According to HSE06, the (001) surface of SrCaInN (space group Cmcm) (7.4 Å film) (remark: doubtful: it includes the strain energy of another functional's geometry) has a surface energy γ of 0.62 J/m^2.

According to PET-OMat-S (machine-learned potential), the (010) surface of La3Al4Ge2 (space group C2/m, #12) (d_slab = 8.6 Å) has a surface energy γ of 1.02 J/m^2.

According to HSEsol, the (100) surface of TiRuAgAl (space group I-4m2, #119) (d_slab = 3.7 Å) (remark: doubtful: it includes the strain energy of another functional's geometry) has a surface energy γ of 1.62 J/m^2.

At the BLYP level, the (100) surface of Pd2GeSi (space group P21, #4) (d_slab = 4.9 Å) (remark: doubtful: it includes the strain energy of another functional's geometry) shows a surface energy γ of 0.13 J/m^2.